Simulation summary

When a (010)-oriented surface of Al2GaP3 [Imm2, No. 44] (11.6 Å film) is calculated with HSE06@PBE, the ionization energy is 6.02 eV.